Computed values

We ran DFT (r2SCAN) on a Zn atom (bonded to 5 O; 3.08 Å from the defect) at an O vacancy holding one H (charge -1; as H on metal; the missing O was bonded to 2 In and 1 Zn; nearest metals In at 1.7 Å, In at 2.1 Å, Zn at 2.1 Å, In at 3.4 Å and In at 3.5 Å) in amorphous In-Ga-Zn oxide (In:Ga:Zn = 4:2:3) (remark: such values missed their lab check; a learned potential made the glass; metals trap two of the electrons, and in HSE06 such forms are almost never as stable as charge +1) and found that its ⁶⁷Zn quadrupolar coupling constant C_Q is -12.5 MHz and its electric field gradient asymmetry parameter is 0.79.
We ran r2SCAN+rVV10 on MgCp2 adsorbed on bare monoclinic HfO2(-111) (molecularly adsorbed at 0.76 per nm²) (remark: partly dissociated, with a bond stretched by over 18%) and found that its distortion energy of the surface on adsorption is 1.45 eV, its molecular deformation energy on adsorption is 3.08 eV, its interaction energy of the strained adsorbate and surface in the distortion/interaction analysis is -6.74 eV and its adsorption energy contribution from nonlocal vdW correlation is -0.80 eV.
We ran DFT (r2SCAN) on fluorine at an interstitial site in diamond cubic silicon (space group Fd-3m, #227) (charge state -1) and found that its distance between F and its 4 nearest Si neighbours is 2.33 Å, its harmonic fluorine–silicon stretch constant for the 4 closest silicon atoms is -0.9 eV/Å², its fluorine–silicon separation for the 5th to 10th closest neighbouring silicon atoms is 2.75 Å and its radial spring constant between fluorine and the 5th to 10th closest silicon atoms is 1.1 eV/Å².
When an N(Si)2(Ga) dangling-bond defect near the interfaces of Si₃N₄ with the polar faces of GaN (1.3 Å into the amorphous Si3N4 from interface 1, the Ga face, (0001), of GaN against Si3N4, total charge 0, reaction: N• + H2 → N-H + H) is calculated with LC-ωPBE (remark: one path at one site in one model; the H2 is bound to the site; the released atom ends up bonded, not free; a doubtful saddle; no saddle lies above both ends; not checked against measurements), the reverse activation energy is 0.72 eV.
When the Ag impurity on the (111) surface of nickel (space group Fm-3m, #225) (stepped (557) surface, no reconstruction, close-packed A steps separated by 12.0 Å terraces, one step-edge Ni replaced by Ag every 7.3 Å along the edge) is calculated with DFT-PBEsol, the local magnetic moment on Ag is 0.0 Bohr magnetons.
We ran DFT (r2SCAN) on a Ga atom (bonded to 4 O; 3.27 Å from the defect) at an O vacancy holding two H (charge 0; as two H on metals; the missing O was bonded to 2 In and 1 Zn; nearest metals In at 2.0 Å, Zn at 2.1 Å, In at 2.1 Å, Zn at 3.6 Å and Zn at 3.6 Å) in amorphous InGaZnO4 of low density (5.53 g/cm³) (remark: not checked against measurements; a learned potential made the glass; with the core hole its sign may differ) and found that its initial-state Ga 1s core-level shift (CLS) from the mean Ga binding energy in the defect-free film is -0.02 eV and its initial-state Ga 1s core-level shift (CLS) from the same atom's binding energy in the pristine structure is -0.24 eV.
When a gold-for-tin substitution in rutile stannic oxide (defects of charge +1 at 1 × 10²⁰ cm⁻³, no scattering by free electrons or holes) is calculated with PBEsol (partly with r2SCAN force constants) + T-matrix and Boltzmann transport (remark: the same calculation in r2SCAN missed its lab check on dopants that give free carriers; the defect's scattering is probably a little low), the mean inverse phonon lifetime at 1.5 THz from defect-induced force-constant changes alone is 0.72 ns⁻¹, the mean inverse phonon lifetime at 2 THz from defect-induced force-constant changes alone is 2.5 ns⁻¹, the mean inverse phonon lifetime at 3 THz from defect-induced force-constant changes alone is 29 ns⁻¹, the mean inverse phonon lifetime at 4 THz from defect-induced force-constant changes alone is 58 ns⁻¹, the mean inverse phonon lifetime at 6 THz from defect-induced force-constant changes alone is 64 ns⁻¹ and the mean inverse phonon lifetime at 8 THz from defect-induced force-constant changes alone is 59 ns⁻¹.
When the reaction COH* → OH* + C* on Ru(10-15) is calculated with r2SCAN+rVV10//rev-vdW-DF2 (remark: the same calculation in rev-vdW-DF2 missed its lab check), the barrier height from the adsorbed reactant to the transition state is 0.36 eV.
When a C atom (in CO; bonded to O, and to 2 Si and Ti of the surface) of reacted CoCp(CO)2 (split into C5H5Co (on Si and Ti), CO (on Ti) and CO (on Si and Ti)) on clean C54-TiSi₂(001) slab (areal coverage of 0.64 per square nanometer) is calculated with r2SCAN+rVV10 (remark: the thin slab distorts; the surface is metastable, as it has a lower form; other products may be lower), the length of the C–O bond is 1.30 Å, the min. C-Si bond length (to surface) is 1.89 Å, the maximum C–Si bond distance to the substrate is 1.93 Å, the C–Ti bond length to the surface is 2.12 Å and the perpendicular height above the outermost heavy atom of the adsorbate-free substrate is 1.2 Å.
We ran RPBE//r2SCAN+rVV10 on the reaction InCp → C5H4In* + H* (by C-H scission, on the surface's metal atoms; InCp = (cyclopentadienyl)indium) on bare TiN(100) surface (1.16 nm² periodic slab model) (remark: not checked against measurements; its electronic state is in doubt) and found that its energy change of reaction from isolated reactants to adsorbed products is 1.30 eV.
When the gas-phase dissociative ionization e⁻ + MoCl4(NEt2) → MoCl3(NEt2)⁺ + Cl + 2 e⁻ is calculated with ωB97M-V//ωB97X-D3(BJ) (remark: not checked against measurements), the thermodynamic threshold (T = 0 K) is 9.76 eV.
When the gas-phase dissociative electron attachment e⁻ + MoCpH(CO)2 → MoH(CO)2 + Cp⁻ is calculated with PBE0-D3(BJ)//ωB97X-D3(BJ) (remark: not checked against measurements; a ground state's spin is unsure), the thermodynamic threshold (T = 0 K) is 2.51 eV.
We ran hybrid DFT (HSE06) on H_i near the pseudomorphic Si₀.₇₅Ge₀.₂₅/Si(001) interface (in Si₀.₇₅Ge₀.₂₅, 8.3 Å from interface 1, bonds to 2 Si in charge state +1, to 1 Si in charge state -1) (remark: one site in one model; shallow levels aren't counted) and found that its energetically favoured charge state with E_F at the top of the Si₀.₇₅Ge₀.₂₅ valence band is 1 e and its lowest-energy charge state with the Fermi level at the Si₀.₇₅Ge₀.₂₅ CBM is -1 e.
When a potassium-for-zirconium substitution in ferroelectric orthorhombic zirconium dioxide is calculated with DFT (r2SCAN) (remark: this charge state isn't settled), the QTAIM charge of the K atom with the defect in the +3 charge state is 0.83 e, the QTAIM charge of the K atom with the defect in the 0 charge state is 0.83 e, the QTAIM charge of the K atom with the defect in the -1 charge state is 0.82 e and the QTAIM charge of the K atom with the defect in the -3 charge state is 0.80 e.
We ran hybrid DFT (HSE06) on Bi₃CuZr₅ (space group P6₃/mcm, #193) (after r2SCAN structural relaxation) and found that its ⟨v_F⟩ is 4.57 ×10⁵ m/s.
When the reaction AlH2(Cp)* → AlH2* + (Cp)* on Al/Ni-terminated NiAl(110) is calculated with harmonic transition-state theory on optB88-vdW//rev-vdW-DF2 (remark: the same calculation in rev-vdW-DF2 missed its lab check on barriers; no saddle was found on the path), the log10 k_fwd (s⁻¹) at 200 °C is 6.2, the log10 k_fwd (s⁻¹) at 300 °C is 7.4, the log10 k_fwd (s⁻¹) at 400 °C is 8.2, the log10(k_rev/s⁻¹) at 300 °C, per site at unit coverages is 11.2 and the log10 of the reactive uptake coefficient per gas-surface collision at T = 300 °C is 0.0.
We ran harmonic transition-state theory on optB88-vdW//rev-vdW-DF2 on SiH₃SiH₂* → SiH₃* + SiH₂* on Si-terminated NbSi₂(10-12) (remark: the same calculation in rev-vdW-DF2 missed its lab check on barriers; the surface itself rearranges; the barrier may be far too high, as the path may not begin at the reactant's lowest pose) and found that its log10 k_fwd (s⁻¹) at 200 °C is 6.8, its log10 k_fwd (s⁻¹) at 300 °C is 8.0, its log10 k_fwd (s⁻¹) at 400 °C is 8.8 and its log10(k_rev/s⁻¹) at 300 °C, per site at unit coverages is 3.9.
We ran hybrid DFT (HSE06) on a Si atom (bonded to 4 O at 1.58 to 1.80 Å; 5.6 Å from the defect's centre; 4.5 Å into the amorphous SiO2 from the interface) at an O vacancy with added H (charge +3; 0.4 Å into the amorphous InGaZnO4 from the interface) in a stack of amorphous SiO2 on amorphous InGaZnO4 (model 2) (remark: one small model of the interface; includes a wider rearrangement of the stack; atoms move off their sites; the passivant doesn't stay bonded at the defect) and found that its Si IAO charge (ground state) is 1.85 e.
When the reaction Si-O + H2 → Si-H + H-O of one molecule with one Si-O bond in amorphous silicon oxyfluoride (SiOF) whose F atomic fraction is 7% (represented by Si₃₆F₈O₆₈) (site selected as typical, Si–O distance 1.62 Å, first shell of 4 O for the attacked Si and 2 Si for the leaving O, Si–O–Si = 142°) is calculated with r2SCAN on r2SCAN+rVV10 geometries (remark: barely checked against measurements; the glass is a bond-switching model; probably about 0.2 eV too low, to judge by coupled cluster on molecules), the E_TS (vs. free gas + empty glass) is 2.70 eV and the activation barrier ΔE‡ referenced to the molecule's most stable precursor state at the bond is 2.75 eV.
When H₂PO₄⁻-assisted hydrolysis of the Si–N bond in Si(NH₂)₂(OH)-NHSiH₃ (a silicon nitride cluster model) in aqueous solution (associative attack at 1 molar etchant, with 3 more water molecules included explicitly) is calculated with ωB97M-V/SMD//B3LYP-D4 (remark: this method missed its lab check; probably overstates the barrier, as another protonated group would leave first; ωB97M-V's Si-N barriers are far below those from measured etch rates), the gas-phase electronic contribution to ΔG‡ at 25 °C is 109.8 kJ/mol, the implicit-solvent correction to the activation free energy at 25 °C is -61.4 kJ/mol, the zero-point vibrational energy (ZPVE) contribution to the Gibbs energy of activation at 25 °C is 0.5 kJ/mol, the thermal contribution to the activation enthalpy (excluding zero-point energy) at 25 °C is -2.7 kJ/mol and the entropy correction (-TΔS) to the Gibbs activation energy at 25 °C is 3.2 kJ/mol.
We ran HSE06 ΔSCF on r2SCAN geometries on an In atom (with a share of the trapped electrons; neighbours O at 2.18, 2.22, 2.24, 2.30 and 2.63 Å; nearest metal In at 3.15 Å; 1.86 Å from the defect) at an O vacancy (charge 0; the missing O was bonded to 2 In and 1 Zn; nearest metals In at 1.7 Å, In at 1.9 Å, Zn at 2.1 Å, In at 3.4 Å and In at 3.5 Å) in amorphous In-Ga-Zn oxide (In:Ga:Zn = 10:1:1) (remark: not checked against measurements; a learned potential made the glass; it may ionize in a larger cell) and found that its In 3d core-level shift (CLS) from the mean In binding energy in the pristine film is -0.28 eV.
When nitrogen at an interstitial site in beta-silicon carbide (3C polytype, charge +2, spin 1/2, about C2v symmetry, nucleus: N with 1 C at 1.26 Å and 2 Si at 1.85 Å, part of the defect and with the most spin) is calculated with r2SCAN on HSE06 geometries, the C_Q(¹⁴N) is 1.88 MHz and the site spin magnetisation (Voronoi-cell integration) is 0.474 electrons.
When AlF₂(ads) → AlF(ads) + F(ads) on the Mo(110) surface is calculated with harmonic transition-state theory on RPBE//rev-vdW-DF2, the log10 k_fwd (s⁻¹) at 200 °C is 6.9, the log10 k_fwd (s⁻¹) at 300 °C is 7.9, the log10 k_fwd (s⁻¹) at 400 °C is 8.7 and the log10(k_rev/s⁻¹) at 300 °C, per site at unit coverages is 9.9.
When an O atom (bonded to 2 In and 1 Ga; 2.76 Å from the defect) at interstitial H (charge +1; as a hydroxyl; nearest metals Zn at 2.5 Å, In at 2.5 Å, Zn at 2.7 Å, In at 2.8 Å and Ga at 3.5 Å) in amorphous multicomponent oxide with In, Ga and Zn cations in a mole ratio of 3:1:2 is calculated with DFT (r2SCAN) (remark: not checked against measurements; a learned potential made the glass; includes a lasting rearrangement of the glass; without the cell's charged background, about 0.2 eV higher per unit of positive charge; with the core hole its sign may differ), the initial-state O 1s core-level shift (CLS) from the mean O binding energy in the defect-free film is -0.15 eV and the initial-state O 1s core-level shift (CLS) from the same atom's binding energy in the pristine structure is 0.41 eV.
We ran r2SCAN+rVV10 on one Hf atom on unsupported monolayer h-BN with a four-atom pore (one B and its three neighbours missing) (at its adsorption site) (remark: this method missed its lab check) and found that its vertical distance from the sheet midplane is 0.00 Å.
We ran BEEF-vdW on rescaled rev-vdW-DF2 geometries on H at a subsurface interstitial site of Rh(111) (weakest-bound H at 10.6 atoms/nm² (6/cell), most stable subsurface site at depth ≤ 2.15 Å, others still adsorbed) (remark: the same calculation in rev-vdW-DF2 missed its lab check on pure metals) and found that its relative energy vs. surface H is 0.62 eV.
When the reaction OH* + toluidine → C7H8N* + H2O (toluidine = p-toluidine) on amorphous SiO₂ with 4.1 OH per 100 Å² of surface (1.45 nm² surface unit cell, gas-phase pressure of 10 Pa) is calculated with transition-state theory on ωB97M-V//r2SCAN+rVV10 (remark: r2SCAN+rVV10 missed its lab check on sticking probabilities; one patch of a glass that a learned potential made; the slab has a lower form), the log10 of net reaction events per site per second at 150 °C, disregarding competing reactions is -9.7, the log10 of net reaction events per site per second at 250 °C, disregarding competing reactions is -8.2, the log10 of net reaction events per site per second at 350 °C, disregarding competing reactions is -7.3 and the log10 of net reaction events per site per second at 450 °C, disregarding competing reactions is -6.6.
We ran PBE0-D3(BJ)//ωB97X-D3(BJ) on the dissociative attachment process e + WHF₄ → H + WF₄⁻ in the gas phase (remark: not checked against measurements) and found that its thermodynamic threshold (T = 0 K) is 0.38 eV.
We ran r2SCAN+rVV10 on t-BaTiO₃(001) (space group P4mm) between TiC(001) electrodes in short circuit (16 cation planes thick, ending in TiO2 below and BaO above, rock-salt TiC strained to fit the film, abrupt single-domain model, polarized away from the top interface, at the interface that the polarization points away from) (remark: not checked against measurements; the electrode is strained by up to 8.2%) and found that its areal number density of film O to electrode Ti contacts is 6.4 per nm², its minimum O(film)–Ti(electrode) interatomic distance d_min is 1.90 Å, its average contact length d_avg from oxygen in the film to titanium in the electrode is 1.90 Å, its areal number density of film Ba to electrode Ti contacts is 31.8 per nm², its minimum Ba(film)–Ti(electrode) interatomic distance d_min is 3.24 Å and its average contact length d_avg from barium in the film to titanium in the electrode is 3.49 Å.
When the tetragonal (P42/nmc) phase of Hf₀.₅Zr₀.₅O₂ doped with Mg on 3.12% of cation sites, with 1.56% of the O sites vacant for charge compensation (on a (001) polar-phase template at -1% epitaxial strain, in its own energetically favored orientation, one Zr₁₆Hf₁₅MgO₆₃ quasirandom configuration) is calculated with r2SCAN+rVV10, the Mg effective coordination number is 5.1, the average length of bonds to Mg is 2.092 Å, the Hf effective coordination number is 6.6, the average length of bonds to Hf is 2.130 Å, the Zr effective coordination number is 6.7 and the average length of bonds to Zr is 2.150 Å.
When V_O defect in amorphous In-Ga oxide, In/Ga = 1/1 (180-atom cell, configuration 8, Fermi energy at the conduction band edge, ½O₂ reference) is calculated with DD-PBE0 (remark: a learned potential made the glass; not checked against measurements), the ΔE_f(min) + ΔE_m(long-range) for charge state +2 is 4.45 eV.
We ran RPBE on rescaled r2SCAN geometries on the B_i-O_i defect pair in aluminum (space group Fm-3m, #225) (supercell with 108 lattice sites) (remark: not checked against measurements; takes r2SCAN's k-mesh correction, which is too large for this functional) and found that its binding energy (most stable structure identified, positive for attraction and negative for repulsion) is 0.148 eV.